Q: What does PBEsol give for Cr(Mn) in TaMnB4 (P6/mmm) (on 1 of 8 sublattice sites)?
A: The substitution energy E_sub is -0.18 eV.

Task: estimate the HSE06 result for Cs(Ba) (6-fold site) in Ba2TiO4 (P2_1/c) (on 1 of 8 sublattice sites).
Answer: a-axis length 6.169 Å, cell parameter along the b axis 7.777 Å, length of lattice vector c 12.03 Å, mean dopant–neighbour distance over the 6 closest atoms 3.055 Å and relative change in volume per atom 2.153 %

Q: What does r2SCAN+SOC give for B2 CoGa?
A: The DOS near E_F (about ±0.4 eV) is 0.588 states/eV per atom.

Q: What does r2SCAN+D3(BJ) give for TaMo4Se10 (P1)?
A: The a-axis length is 5.788 Å, the cell parameter along the b axis is 6.661 Å, the length of lattice vector c is 8.844 Å, the theoretical density is 7.292 g/cm³, the avg. NN distance r_NN is 2.528 Å and the average layer spacing d_avg is 6.376 Å.